Relaxed structures from a DFT study of these cases:
- Cu on In's site with added H near the interface of amorphous HfO2 on amorphous In2O3
- Cu on In's site near the interface of amorphous HfO2 on amorphous In2O3

They can include metastable forms and reference structures, such as a clean host or a free molecule. Learned potentials proposed many of the starting structures, and made any amorphous part.

A periodic cell (CuHHf40In51O158, charge +4, net moment 1 μB), relaxed in r2SCAN:
251
Lattice="11 0 0 0 11 0 0 0 26.2338" pbc="T T T"
O 10.882 9.475 0.023
Hf 7.721 8.154 0.191
Hf 5.583 5.449 0.31
O 9.525 7.163 0.298
O 5.852 9.475 0.26
O 10.982 4.546 0.448
In 1.848 5.608 0.464
In 9.795 0.2 0.609
O 1.08 0.776 0.572
O 3.898 6.42 0.586
O 7.725 0.889 0.731
O 2.711 3.634 0.99
O 2.715 9.542 1.204
In 0.756 2.804 1.275
In 5.753 0.338 1.387
In 4.382 8.289 1.394
O 3.791 1.227 1.587
O 6.525 7.244 1.701
O 8.635 9.372 1.671
O 9.909 1.952 1.869
In 10.634 8.359 1.896
In 7.941 2.844 2.03
O 5.599 4.578 2.091
O 1.428 7.146 2.095
In 2.135 0.135 2.466
O 6.119 2 2.661
In 4.202 3.029 2.686
O 1.056 5.017 2.9
O 8.248 4.67 3.131
O 0.202 10.177 3.079
O 1.378 2.018 3.232
O 5.6 10.145 3.23
In 7.428 9.094 3.311
In 6.484 5.915 3.43
O 4.263 7.502 3.403
In 10.133 5.394 3.628
O 9.944 7.499 3.738
In 2.466 6.436 3.841
In 10.324 1.422 3.887
O 8.291 1.942 4.098
O 3.516 4.477 4.163
O 2.648 10.552 4.515
In 6.364 0.906 4.557
O 4.343 1.947 4.641
In 1.593 3.619 4.636
O 7.064 7.538 4.574
O 10.463 3.477 4.707
In 4.233 9.052 4.853
O 7.872 10.333 4.94
In 0.768 9.557 5.041
O 2.25 8.039 5.294
In 8.29 3.598 5.423
O 6.41 4.941 5.368
O 1.315 5.573 5.598
O 10.721 0.468 5.688
O 9.235 5.535 5.734
In 8.876 7.565 5.66
In 4.799 3.644 5.807
In 3.189 0.852 6.133
O 6.706 2.36 6.2
O 5.069 10.637 6.182
O 1.837 2.573 6.43
O 10.332 8.863 6.503
In 8.988 10.579 6.639
O 4.609 7.861 6.689
In 10.792 4.91 6.991
In 6.041 6.278 6.997
In 2.643 6.708 7.004
O 4.191 5.155 7.219
O 7.501 7.837 7.275
O 9.646 3.126 7.432
In 0.332 1.604 7.516
O 4.214 2.294 7.47
O 1.885 10.901 7.632
In 6.025 1.337 7.862
In 5.67 9.32 7.867
O 7.423 10.746 8.065
O 1.55 5.007 8.167
O 10.149 0.114 8.381
In 2.966 3.588 8.508
O 9.992 6.243 8.54
O 1.631 7.67 8.54
O 7.2 5.239 8.605
In 0.403 9.316 8.584
O 4.732 10.979 9.059
In 8.121 7.221 9.214
In 8.634 3.544 9.299
O 1.464 2.191 9.362
O 5.964 7.96 9.453
In 2.67 0.368 9.611
O 6.627 2.432 9.564
O 9.568 8.834 9.674
In 0.845 6.082 9.785
O 10.322 4.539 10.015
In 8.753 10.886 9.973
In 5.967 4.497 10.137
O 3.989 4.196 10.184
H 6.532 9.443 10.219
O 1.368 9.983 10.443
O 9.354 1.905 10.594
O 6.829 10.208 10.761
In 5.56 0.955 10.867
In 0.328 2.908 11.064
O 3.583 1.169 11.34
O 7.744 4.291 11.298
O 3.594 7.418 11.286
O 7.836 7.423 11.3
Cu 5.548 7.796 11.329
O 1.624 4.744 11.466
O 0.506 7.189 11.48
O 5.688 5.941 11.698
In 9.708 8.3 11.8
In 2.01 8.649 11.905
In 3.611 5.383 11.994
O 9.061 10.329 12.04
In 8.264 2.617 12.431
O 6.755 1.16 12.488
O 0.96 1.629 12.735
In 7.65 5.888 12.748
O 10.214 3.705 12.807
In 0.227 5.522 12.947
In 3.035 2.242 13.056
O 4.464 3.706 13.087
O 5.728 8.665 13.053
In 7.19 10.21 13.216
In 10.501 0.011 13.343
O 0.183 9.056 13.301
O 9.499 6.778 13.374
O 3.045 9.096 13.63
O 9.286 1.603 14.002
O 3.949 6.089 14.139
O 7.206 3.502 14.168
O 1.573 4.006 14.177
O 6.657 6.049 14.547
O 3.694 1.033 14.601
Hf 0.122 2.689 14.593
O 8.68 9.274 14.634
O 0.786 6.5 14.727
Hf 4.499 8.082 14.679
Hf 5.393 4.319 14.816
In 2.254 10.509 14.894
O 6.916 0.362 15.129
O 0.513 0.593 15.143
Hf 10.336 7.96 15.067
Hf 2.412 5.527 15.525
Hf 7.955 2.226 15.609
O 9.685 3.662 15.633
O 6.128 8.443 15.786
O 1.056 8.894 15.791
O 3.583 3.876 15.903
O 3.817 9.781 16.134
Hf 4.948 0.652 16.213
O 9.182 6.506 16.195
O 5.909 2.619 16.251
O 3.272 7.251 16.272
Hf 7.123 6.86 16.43
Hf 8.09 10.108 16.46
O 9.186 0.826 16.571
O 0.922 2.519 16.579
O 5.696 5.369 16.699
O 10.072 9.215 16.824
Hf 9.392 4.757 17.292
Hf 0.127 0.873 17.424
O 1.768 5.1 17.379
O 8.055 3.239 17.468
Hf 2.335 8.576 17.453
O 6.295 10.745 17.467
O 3.671 1.2 17.626
Hf 2.596 3.171 17.66
O 7.846 8.399 17.681
O 1.491 10.441 17.875
Hf 6.264 4.011 18.011
O 7.659 5.644 18.233
O 0.724 7.525 18.156
O 4.421 3.474 18.552
O 10.628 4.497 18.783
O 8.564 10.362 18.789
O 1.515 1.722 18.943
Hf 10.012 8.626 18.871
O 10.09 1.611 19.037
Hf 6.624 9.688 19.116
O 3.206 9.091 19.214
Hf 2.958 0.201 19.391
Hf 1.239 5.857 19.379
O 5.875 7.861 19.364
O 2.159 3.932 19.646
O 3.173 6.336 19.563
O 9.06 7.242 19.891
O 5.008 10.738 19.896
Hf 0.251 2.971 20.145
O 6.16 4.481 20.085
Hf 7.163 6.412 20.224
O 10.543 9.935 20.281
Hf 8.973 0.605 20.426
Hf 4.12 3.684 20.529
Hf 4.067 7.705 20.532
O 7.236 1.802 20.591
O 0.496 7.46 20.645
O 3.698 1.716 20.771
O 7.237 10.241 21.04
O 0.31 4.934 21.192
O 1.963 10.761 21.209
O 8.465 5.144 21.276
O 9.606 2.498 21.351
Hf 5.657 0.783 21.532
O 5.506 6.67 21.517
Hf 7.49 3.493 21.826
Hf 0.878 9.119 21.761
Hf 9.918 6.546 21.853
O 1.119 2.483 21.991
O 3.225 4.733 21.993
O 7.835 7.585 22.007
O 5.402 2.858 22.146
O 2.806 8.071 22.057
O 9.341 0.132 22.376
O 10.039 8.533 22.663
O 4.281 10.93 22.727
Hf 2.487 1.06 22.826
Hf 8.076 9.56 22.882
Hf 1.341 4.444 23.016
O 6.494 4.784 23.201
O 0.671 6.462 23.223
Hf 10.257 1.782 23.286
Hf 6.516 6.799 23.392
O 6.808 0.325 23.505
O 8.244 2.802 23.526
Hf 4.479 4.381 23.605
O 6.191 8.83 23.645
O 0.827 0.581 23.802
O 3.032 2.807 23.819
O 9.23 6.276 23.918
O 1.19 9.021 23.85
O 10.801 3.645 24.029
O 4.59 6.417 23.993
Hf 2.657 7.305 24.013
O 2.514 5.216 24.528
Hf 5.048 10.301 24.52
Hf 10.496 7.857 24.7
O 8.612 9.022 24.808
O 3.146 0.388 24.884
O 9.376 1.129 25.023
O 3.563 8.884 24.96
Hf 7.445 1.771 25.082
In 9.411 4.71 25.314
O 6.896 6.56 25.448
O 4.994 3.862 25.51
O 5.499 1.118 25.573
O 1.31 7.36 25.64
Hf 1.81 10.038 25.59
In 3.58 2.21 25.86
O 7.836 3.607 26.202

A periodic cell (CuHHf40In51O158, charge +4, net moment 1 μB), relaxed in r2SCAN:
251
Lattice="11 0 0 0 11 0 0 0 26.2338" pbc="T T T"
O 10.877 9.467 0.018
Hf 7.718 8.136 0.198
Hf 5.592 5.451 0.326
O 9.525 7.149 0.297
O 5.85 9.466 0.259
O 10.982 4.542 0.461
In 1.852 5.605 0.478
In 9.795 0.195 0.613
O 1.077 0.766 0.57
O 3.9 6.415 0.582
O 7.724 0.881 0.732
O 2.713 3.626 0.986
O 2.72 9.539 1.198
In 0.759 2.793 1.277
In 5.752 0.332 1.388
In 4.384 8.281 1.404
O 3.793 1.223 1.586
O 6.508 7.201 1.665
O 8.645 9.362 1.666
O 9.91 1.945 1.875
In 10.655 8.352 1.893
In 7.942 2.849 2.04
O 5.604 4.574 2.103
O 1.46 7.155 2.097
In 2.142 0.128 2.468
O 6.121 1.994 2.658
In 4.207 3.027 2.687
O 1.081 5.023 2.891
O 8.242 4.682 3.136
O 0.217 10.165 3.078
O 1.387 2.011 3.228
O 5.614 10.151 3.236
In 7.464 9.15 3.326
In 6.464 5.937 3.447
O 4.291 7.502 3.418
In 10.145 5.377 3.601
O 9.996 7.483 3.732
In 10.325 1.43 3.902
In 2.481 6.443 3.853
O 8.292 1.968 4.1
O 3.532 4.488 4.16
O 7.114 7.566 4.532
O 2.671 10.552 4.52
In 6.36 0.929 4.567
O 4.347 1.972 4.646
In 1.617 3.614 4.631
O 10.486 3.477 4.69
In 4.269 9.062 4.879
In 0.788 9.557 5.043
O 7.884 10.382 4.953
O 2.273 8.044 5.302
In 8.283 3.625 5.419
O 6.415 4.992 5.4
O 1.35 5.569 5.601
In 8.912 7.537 5.635
O 10.723 0.453 5.688
O 9.273 5.515 5.722
In 4.813 3.675 5.812
In 3.198 0.86 6.134
O 6.709 2.386 6.204
O 5.101 10.672 6.198
O 1.827 2.559 6.424
O 10.357 8.85 6.498
O 4.631 7.893 6.703
In 8.994 10.543 6.656
In 10.83 4.875 6.972
In 2.659 6.724 7.014
In 6.039 6.296 7.1
O 4.195 5.166 7.236
O 7.576 7.824 7.243
O 9.68 3.1 7.42
In 0.329 1.578 7.52
O 4.211 2.306 7.47
O 1.876 10.897 7.637
In 6.012 1.328 7.838
In 5.697 9.296 7.965
O 7.408 10.721 8.105
O 1.571 5.007 8.17
O 10.117 0.095 8.397
In 2.992 3.601 8.526
O 10.046 6.218 8.511
O 7.267 5.149 8.59
O 1.651 7.685 8.556
In 0.402 9.319 8.586
O 4.712 10.939 9.015
In 8.195 7.155 9.163
O 5.974 7.636 9.249
In 8.645 3.483 9.274
O 1.487 2.194 9.365
In 2.665 0.363 9.608
O 6.634 2.374 9.561
O 9.573 8.794 9.662
In 0.865 6.082 9.781
O 10.321 4.537 10.007
In 8.632 10.79 9.963
In 5.997 4.483 10.146
O 4.013 4.219 10.197
O 1.335 10.014 10.463
O 9.367 1.869 10.585
In 5.613 0.771 10.821
O 6.666 9.926 10.921
In 0.338 2.927 11.038
Cu 5.812 7.895 11.132
O 3.686 7.539 11.249
O 3.641 1.083 11.334
O 7.772 4.286 11.283
O 7.837 7.416 11.263
O 1.665 4.783 11.469
O 0.523 7.203 11.473
O 5.73 6.007 11.663
In 9.723 8.296 11.782
In 2.042 8.65 11.867
In 3.669 5.502 11.955
O 9.095 10.331 11.996
O 6.759 1.199 12.446
In 8.286 2.615 12.395
O 1.018 1.667 12.705
In 7.652 5.859 12.726
O 10.232 3.707 12.789
H 4.856 9.268 12.777
In 0.248 5.528 12.937
In 3.112 2.226 12.987
O 4.436 3.771 13.085
O 5.633 8.776 13.105
In 10.588 0.066 13.213
In 7.254 10.28 13.162
O 9.499 6.779 13.338
O 0.185 9.083 13.294
O 3.091 9.122 13.613
O 9.299 1.586 13.963
O 7.19 3.496 14.146
O 1.531 4.046 14.203
O 3.937 6.115 14.198
O 6.69 6.035 14.54
O 3.707 1.019 14.575
Hf 0.123 2.689 14.58
O 8.609 9.229 14.611
O 0.794 6.547 14.704
Hf 5.383 4.337 14.808
Hf 4.388 8.073 14.877
In 2.242 10.514 14.89
Hf 10.327 7.981 15.037
O 6.913 0.374 15.102
O 0.51 0.596 15.097
Hf 2.375 5.501 15.524
Hf 7.951 2.235 15.576
O 9.679 3.653 15.615
O 6.088 8.4 15.808
O 1.05 8.895 15.795
O 3.571 3.876 15.91
Hf 4.939 0.686 16.206
O 5.898 2.618 16.241
O 9.206 6.503 16.185
O 3.771 9.767 16.161
Hf 7.147 6.843 16.416
O 3.209 7.235 16.355
Hf 8.076 10.118 16.429
O 9.174 0.832 16.548
O 0.91 2.507 16.571
O 5.692 5.377 16.691
O 10.06 9.247 16.782
Hf 9.399 4.748 17.282
Hf 0.102 0.874 17.415
O 8.043 3.243 17.442
O 1.712 5.086 17.372
O 6.27 10.727 17.429
Hf 2.261 8.576 17.52
O 3.649 1.202 17.612
Hf 2.578 3.174 17.667
O 7.856 8.402 17.665
O 1.459 10.445 17.888
Hf 6.257 4.013 18.003
O 7.662 5.644 18.215
O 0.655 7.526 18.177
O 4.412 3.471 18.549
O 10.604 4.481 18.796
Hf 9.931 8.635 18.829
O 8.531 10.382 18.767
O 1.505 1.73 18.94
O 10.081 1.601 19.034
Hf 6.597 9.699 19.102
O 3.187 9.112 19.238
Hf 2.944 0.215 19.401
Hf 1.205 5.851 19.398
O 5.868 7.869 19.36
O 3.131 6.376 19.522
O 2.153 3.941 19.649
O 9.053 7.234 19.886
O 5.004 10.763 19.878
O 6.156 4.479 20.072
Hf 0.241 2.962 20.154
Hf 7.157 6.41 20.221
O 10.505 9.905 20.262
Hf 8.961 0.597 20.426
Hf 4.117 3.675 20.532
Hf 4.054 7.7 20.532
O 7.23 1.798 20.589
O 0.508 7.425 20.685
O 3.678 1.715 20.778
O 7.228 10.233 21.029
O 0.296 4.915 21.2
O 1.934 10.765 21.204
O 8.456 5.137 21.268
O 9.597 2.485 21.35
Hf 5.656 0.778 21.539
O 5.495 6.661 21.502
Hf 7.485 3.488 21.826
Hf 0.858 9.11 21.753
Hf 9.91 6.534 21.861
O 1.11 2.474 21.996
O 3.221 4.731 21.987
O 7.825 7.575 22.002
O 5.398 2.85 22.14
O 2.801 8.07 22.056
O 9.338 0.119 22.372
O 10.03 8.522 22.662
O 4.269 10.92 22.719
Hf 2.479 1.052 22.829
Hf 8.068 9.551 22.88
Hf 1.337 4.433 23.026
O 6.482 4.78 23.188
O 0.663 6.444 23.238
Hf 10.249 1.772 23.29
Hf 6.504 6.795 23.388
O 6.799 0.321 23.494
O 8.237 2.794 23.525
Hf 4.471 4.381 23.611
O 6.178 8.827 23.628
O 0.82 0.574 23.81
O 3.025 2.803 23.815
O 1.18 9.012 23.845
O 9.226 6.264 23.916
O 10.796 3.633 24.038
O 4.579 6.418 23.977
Hf 2.648 7.3 24.012
O 2.516 5.208 24.53
Hf 5.041 10.292 24.518
Hf 10.491 7.848 24.7
O 8.596 9.003 24.803
O 3.143 0.387 24.881
O 9.367 1.115 25.022
O 3.554 8.882 24.951
Hf 7.441 1.77 25.09
In 9.414 4.712 25.325
O 6.896 6.55 25.43
O 5.001 3.861 25.51
O 5.499 1.109 25.569
O 1.306 7.353 25.643
Hf 1.805 10.034 25.586
In 3.585 2.207 25.86
O 7.84 3.6 26.205

A periodic cell (CuHHf40In51O158, net moment 1 μB), relaxed in r2SCAN:
251
Lattice="11 0 0 0 11 0 0 0 26.2338" pbc="T T T"
O 10.894 9.51 0.025
Hf 7.713 8.166 0.225
Hf 5.511 5.553 0.297
O 9.52 7.181 0.284
O 5.843 9.507 0.256
O 10.967 4.581 0.42
O 3.829 6.519 0.541
In 9.836 0.249 0.634
O 1.071 0.859 0.564
O 7.74 0.877 0.739
In 1.765 5.721 0.66
O 2.71 3.708 0.993
O 2.799 9.715 1.126
In 5.732 0.384 1.386
In 0.759 2.916 1.402
In 4.326 8.339 1.458
O 3.782 1.31 1.594
O 6.443 7.25 1.64
O 8.663 9.357 1.684
O 9.901 1.998 1.893
In 10.711 8.366 1.92
In 7.934 2.905 2.03
O 5.551 4.665 2.073
O 1.505 7.313 2.115
In 2.129 0.183 2.465
O 6.103 2.066 2.626
In 4.189 3.114 2.692
O 1.02 4.807 2.886
O 8.252 4.784 2.966
O 0.196 10.226 3.078
O 5.615 10.209 3.219
O 1.365 1.986 3.285
In 7.471 9.222 3.345
In 6.494 5.966 3.433
O 4.242 7.547 3.436
In 10.141 5.356 3.601
In 2.351 6.489 3.819
O 10.046 7.479 3.76
In 10.274 1.452 3.92
O 8.24 2.053 4.09
O 3.495 4.549 4.176
O 7.167 7.597 4.489
O 2.674 10.586 4.508
In 6.329 0.989 4.563
O 4.337 2.033 4.639
In 1.574 3.634 4.654
O 10.432 3.453 4.752
In 4.23 9.078 4.902
O 7.903 10.483 4.93
In 0.789 9.627 5.052
O 2.232 8.08 5.329
O 6.406 5.04 5.397
In 8.293 3.602 5.541
O 1.277 5.609 5.578
In 8.965 7.542 5.643
O 10.697 0.493 5.696
O 9.221 5.51 5.663
In 4.79 3.748 5.816
In 3.197 0.897 6.139
O 6.67 2.418 6.214
O 5.088 10.714 6.169
O 1.815 2.575 6.437
O 10.374 8.913 6.487
O 4.614 7.947 6.694
In 8.978 10.562 6.678
In 10.749 4.951 7.01
In 2.611 6.731 7.008
In 6.027 6.377 7.129
O 4.18 5.225 7.248
O 7.587 7.917 7.169
O 9.606 3.13 7.426
In 0.31 1.608 7.533
O 4.199 2.366 7.455
O 1.875 10.902 7.604
In 5.997 1.398 7.875
In 5.713 9.36 7.961
O 7.394 10.796 8.076
O 1.546 5.026 8.153
O 10.115 6.495 8.284
O 10.115 0.133 8.399
In 2.944 3.609 8.546
O 7.285 5.172 8.553
O 1.76 7.69 8.648
In 0.388 9.275 8.575
O 4.692 0.003 9.008
In 8.287 7.2 9.056
O 5.993 7.7 9.187
O 1.478 2.174 9.363
In 8.63 3.491 9.356
In 2.653 0.37 9.609
O 6.604 2.447 9.584
O 9.583 8.893 9.677
In 0.643 6.022 9.75
O 10.379 4.342 10.011
H 2.994 7.461 10.027
In 8.636 10.825 10.007
In 6.003 4.628 10.14
O 4.028 4.197 10.178
O 1.346 9.993 10.413
O 9.278 1.832 10.656
O 6.692 10.043 10.812
In 5.584 0.859 10.853
O 3.256 7.4 10.971
In 0.315 2.849 11.114
O 8.066 7.204 11.112
Cu 5.914 8.123 11.071
O 3.604 1.176 11.326
O 7.695 4.305 11.378
O 1.608 4.731 11.52
O 0.407 7.142 11.474
O 5.613 6.139 11.581
In 9.668 8.28 11.816
In 3.612 5.427 11.911
In 1.882 8.667 11.91
O 9.021 10.288 12.072
O 6.699 1.228 12.523
In 8.253 2.638 12.469
In 7.483 6.017 12.711
O 0.982 1.61 12.778
O 10.204 3.672 12.898
In 3.042 2.268 13.032
In 0.14 5.519 12.951
O 5.882 8.578 12.984
O 4.477 3.747 13.124
In 7.122 10.252 13.146
O 0.226 9.024 13.312
O 9.411 6.823 13.455
O 3.19 9.114 13.451
In 10.279 10.849 13.61
O 3.655 6.243 13.918
O 9.258 1.59 14.049
O 1.611 3.945 14.208
O 7.253 3.479 14.28
O 6.372 6.063 14.496
Hf 4.598 8.028 14.519
O 3.677 1.018 14.587
Hf 0.156 2.643 14.578
O 8.85 9.397 14.635
Hf 5.431 4.19 14.846
O 0.672 6.352 14.827
In 2.264 10.425 14.757
O 6.91 0.31 15.135
O 0.53 0.537 15.181
Hf 10.419 7.963 15.164
Hf 2.425 5.513 15.467
O 6.283 8.469 15.616
Hf 7.974 2.133 15.673
O 9.716 3.573 15.708
O 1.214 8.829 15.699
O 3.609 3.867 15.904
O 3.869 9.731 16.045
Hf 4.939 0.58 16.188
O 9.073 6.455 16.198
O 5.915 2.542 16.293
O 3.455 7.151 16.263
Hf 7.072 6.828 16.439
Hf 8.054 9.972 16.484
O 9.184 0.715 16.608
O 0.964 2.468 16.584
O 5.744 5.266 16.719
O 9.929 9.046 16.925
Hf 9.369 4.721 17.29
Hf 2.395 8.536 17.294
Hf 0.146 0.823 17.413
O 1.818 5.069 17.373
O 8.068 3.174 17.528
O 6.285 10.743 17.495
O 3.647 1.121 17.61
Hf 2.611 3.137 17.638
O 7.554 8.334 17.725
O 1.427 10.355 17.937
Hf 6.284 3.941 18.058
O 0.799 7.465 18.092
O 7.646 5.593 18.286
O 4.434 3.393 18.566
O 10.641 4.475 18.756
O 8.56 10.258 18.835
Hf 10.155 8.612 18.931
O 10.086 1.579 19.028
O 1.514 1.677 18.952
Hf 6.6 9.659 19.129
O 3.211 9.026 19.167
Hf 1.27 5.828 19.325
Hf 2.937 0.137 19.376
O 5.822 7.856 19.473
O 2.154 3.889 19.627
O 3.206 6.236 19.621
O 9.072 7.249 19.873
O 4.974 10.723 19.912
Hf 0.251 2.95 20.122
O 6.139 4.473 20.112
Hf 7.155 6.417 20.222
O 10.573 9.98 20.335
Hf 8.969 0.577 20.416
Hf 4.105 3.671 20.53
O 7.227 1.802 20.576
O 0.493 7.509 20.577
Hf 4.036 7.672 20.551
O 3.678 1.701 20.791
O 7.209 10.251 21.058
O 0.313 4.951 21.155
O 1.992 10.73 21.229
O 9.606 2.493 21.331
O 8.455 5.149 21.286
Hf 5.644 0.777 21.525
O 5.486 6.632 21.561
Hf 7.473 3.49 21.823
Hf 9.918 6.556 21.831
Hf 0.893 9.116 21.793
O 1.113 2.486 21.98
O 3.216 4.721 21.985
O 7.823 7.599 21.987
O 5.396 2.85 22.147
O 2.79 8.052 22.091
O 9.317 0.143 22.38
O 10.028 8.541 22.655
O 4.287 10.935 22.736
Hf 2.509 1.081 22.814
Hf 8.056 9.57 22.891
Hf 1.334 4.469 23.002
O 6.497 4.773 23.214
O 0.658 6.484 23.179
Hf 10.255 1.792 23.274
Hf 6.534 6.793 23.396
O 6.808 0.31 23.526
O 8.234 2.763 23.499
Hf 4.465 4.404 23.614
O 6.175 8.825 23.645
O 0.838 0.585 23.786
O 3.025 2.827 23.816
O 9.21 6.292 23.892
O 1.171 9.028 23.872
O 10.772 3.669 23.989
O 4.614 6.425 24.057
Hf 2.645 7.303 24.066
O 2.514 5.231 24.484
Hf 5.051 10.31 24.545
Hf 10.474 7.881 24.706
O 8.589 9.028 24.812
O 3.158 0.448 24.867
O 3.537 8.927 24.937
O 9.396 1.125 25.018
Hf 7.462 1.765 25.097
In 9.405 4.744 25.311
O 6.923 6.557 25.445
O 4.98 3.906 25.519
O 5.502 1.152 25.575
O 1.256 7.322 25.62
Hf 1.803 10.124 25.573
In 3.558 2.267 25.877
O 7.872 3.574 26.165

A periodic cell (CuHHf40In51O158, charge +2, net moment 1 μB), relaxed in r2SCAN:
251
Lattice="11 0 0 0 11 0 0 0 26.2338" pbc="T T T"
O 10.909 9.52 0.023
Hf 5.373 5.504 0.16
Hf 7.747 8.233 0.242
O 9.531 7.229 0.312
O 5.849 9.514 0.256
O 10.96 4.595 0.374
In 9.829 0.253 0.606
O 1.106 0.865 0.554
O 3.79 6.556 0.64
O 7.727 0.915 0.729
In 1.706 5.766 0.727
O 2.723 3.731 0.981
O 2.803 9.692 1.145
In 5.749 0.396 1.383
In 0.765 2.929 1.358
In 4.388 8.382 1.481
O 3.799 1.314 1.581
O 8.684 9.473 1.691
O 9.928 2.008 1.848
O 6.613 7.529 1.903
In 7.955 2.868 1.97
O 5.574 4.741 1.984
In 10.649 8.444 1.951
O 1.372 7.324 2.218
In 2.151 0.194 2.45
O 6.109 2.114 2.621
In 4.21 3.149 2.631
O 0.964 4.799 2.848
O 8.255 4.677 3.114
O 0.213 10.259 3.137
O 5.658 10.216 3.23
O 1.366 1.998 3.272
In 6.527 5.98 3.382
In 7.46 9.058 3.356
O 4.237 7.579 3.464
In 10.15 5.454 3.626
O 9.739 7.543 3.716
In 2.383 6.518 3.823
In 10.323 1.426 3.87
O 8.286 1.903 4.025
O 3.468 4.574 4.114
In 6.362 0.939 4.514
O 2.706 10.594 4.508
O 4.324 2.037 4.585
In 1.557 3.651 4.608
O 6.981 7.545 4.75
O 10.405 3.484 4.78
In 4.258 9.1 4.922
O 7.89 10.309 4.99
In 0.841 9.671 5.099
In 8.256 3.633 5.293
O 6.379 4.966 5.276
O 2.277 8.1 5.385
O 1.209 5.651 5.506
O 10.752 0.54 5.705
In 4.746 3.753 5.731
O 9.148 5.572 5.697
In 8.895 7.622 5.738
In 3.222 0.943 6.104
O 6.717 2.427 6.107
O 5.122 10.76 6.13
O 1.844 2.627 6.42
O 10.381 8.929 6.504
In 9.042 10.662 6.64
In 6.071 6.415 6.814
In 10.719 4.92 6.94
O 4.666 8.041 6.85
In 2.585 6.728 7.006
O 4.192 5.309 7.114
O 4.246 2.449 7.397
O 7.469 7.998 7.405
In 0.356 1.638 7.534
O 9.657 3.111 7.481
O 1.932 10.927 7.578
In 6.069 1.534 7.824
In 5.815 9.536 7.827
O 1.538 5.03 8.086
O 7.489 10.95 8.053
O 10.143 6.485 8.254
O 10.216 0.099 8.403
In 2.949 3.629 8.489
O 7.138 5.411 8.539
In 0.431 9.257 8.582
O 1.808 7.676 8.694
O 4.74 0.204 8.961
In 8.381 7.145 9.107
O 1.508 2.201 9.354
In 8.714 3.483 9.364
In 2.68 0.389 9.585
O 6.662 2.538 9.554
In 0.692 6.021 9.719
O 9.616 8.854 9.714
O 6.128 9.031 9.907
In 8.766 10.861 9.974
O 4.029 4.259 10.115
O 10.409 4.394 10.066
In 6.021 4.585 10.11
H 3.229 7.459 10.075
O 1.412 9.976 10.4
O 9.35 1.831 10.643
O 6.724 10.153 10.64
In 5.536 1.008 10.817
O 3.538 7.446 11.006
In 0.354 2.854 11.118
O 7.829 7.274 11.135
Cu 5.739 7.695 11.177
O 3.57 1.184 11.341
O 7.777 4.297 11.294
O 0.449 7.155 11.443
O 1.647 4.75 11.504
O 5.637 5.913 11.747
In 9.637 8.252 11.822
In 1.924 8.643 11.897
In 3.618 5.299 11.995
O 8.966 10.257 12.046
O 6.8 1.123 12.383
In 8.279 2.622 12.442
O 0.937 1.576 12.763
In 7.593 5.874 12.77
O 10.212 3.674 12.878
In 0.183 5.502 12.936
In 2.992 2.211 13.098
O 4.478 3.629 13.107
O 5.819 8.664 13.092
O 0.198 9.014 13.29
In 7.136 10.221 13.259
O 9.436 6.782 13.377
O 3.126 8.987 13.513
In 10.299 10.866 13.538
O 9.248 1.583 14.023
O 3.861 6.089 14.046
O 7.218 3.502 14.177
O 1.606 3.914 14.189
O 3.65 0.955 14.596
Hf 0.131 2.629 14.594
O 6.54 6.071 14.552
Hf 4.612 8.043 14.633
O 8.825 9.388 14.628
Hf 5.39 4.265 14.827
O 0.717 6.379 14.761
In 2.255 10.367 14.808
O 6.896 0.342 15.129
O 0.516 0.511 15.155
Hf 10.444 7.991 15.161
Hf 2.417 5.503 15.512
Hf 7.952 2.188 15.639
O 9.689 3.611 15.664
O 1.215 8.778 15.719
O 6.286 8.461 15.762
O 3.589 3.851 15.901
O 3.902 9.7 16.036
Hf 4.927 0.58 16.197
O 5.908 2.585 16.244
O 9.165 6.497 16.225
O 3.398 7.145 16.3
Hf 7.131 6.822 16.478
Hf 8.067 10.029 16.497
O 9.154 0.782 16.577
O 0.917 2.441 16.581
O 5.72 5.312 16.715
O 10.005 9.234 16.883
Hf 9.389 4.719 17.298
Hf 0.127 0.765 17.401
O 1.763 5.05 17.371
Hf 2.328 8.484 17.379
O 8.052 3.198 17.495
O 6.263 10.7 17.48
O 3.662 1.137 17.612
Hf 2.581 3.111 17.642
O 7.776 8.33 17.782
O 1.527 10.373 17.858
Hf 6.262 3.963 18.031
O 0.7 7.466 18.138
O 7.656 5.593 18.271
O 4.413 3.413 18.541
O 10.622 4.444 18.781
Hf 9.957 8.587 18.844
O 8.503 10.333 18.799
O 1.505 1.648 18.934
O 10.089 1.54 19.021
Hf 6.577 9.638 19.131
O 3.185 8.997 19.212
Hf 2.932 0.114 19.371
Hf 1.228 5.811 19.378
O 5.828 7.807 19.432
O 2.136 3.865 19.624
O 3.172 6.234 19.605
O 9.065 7.171 19.91
O 4.969 10.698 19.893
Hf 0.244 2.909 20.124
O 6.125 4.461 20.1
Hf 7.14 6.386 20.257
O 10.521 9.881 20.258
Hf 8.947 0.572 20.405
Hf 4.088 3.637 20.508
O 7.207 1.77 20.566
Hf 4.037 7.63 20.571
O 0.514 7.406 20.668
O 3.669 1.67 20.777
O 7.196 10.208 21.045
O 0.306 4.899 21.182
O 1.951 10.702 21.204
O 9.584 2.463 21.319
O 8.44 5.11 21.308
Hf 5.629 0.747 21.52
O 5.492 6.633 21.618
Hf 7.464 3.453 21.816
Hf 0.861 9.072 21.761
Hf 9.899 6.517 21.854
O 1.094 2.435 21.976
O 3.208 4.7 21.961
O 7.819 7.572 21.997
O 5.381 2.829 22.137
O 2.785 7.988 22.109
O 9.328 0.097 22.35
O 10.022 8.507 22.663
O 4.27 10.88 22.712
Hf 2.486 1.031 22.804
Hf 8.054 9.539 22.88
Hf 1.322 4.423 23.017
O 6.502 4.735 23.236
Hf 10.246 1.741 23.259
O 0.551 6.4 23.284
O 6.79 0.286 23.486
O 8.232 2.737 23.486
Hf 6.615 6.742 23.468
Hf 4.455 4.362 23.567
O 6.203 8.776 23.683
O 0.824 0.541 23.79
O 2.987 2.798 23.795
O 9.061 6.294 23.922
O 1.176 8.981 23.857
O 10.76 3.611 23.988
Hf 2.657 7.28 24.083
O 4.677 6.345 24.192
O 2.535 5.216 24.451
Hf 5.054 10.28 24.526
Hf 10.476 7.863 24.719
O 3.152 0.403 24.843
O 8.614 9.048 24.815
O 3.557 8.889 24.945
O 9.363 1.083 24.99
Hf 7.435 1.748 25.069
In 9.396 4.694 25.26
O 4.952 3.811 25.471
O 5.491 1.111 25.553
O 6.872 6.595 25.598
O 1.286 7.348 25.649
Hf 1.812 10.072 25.572
In 3.507 2.218 25.857
O 7.868 3.556 26.136
